AlMnNi2 (Fm-3m, no. 225), (110) surface plane, film 6.1 angstroms in thickness
functional: LDA
work function: 4.78 eV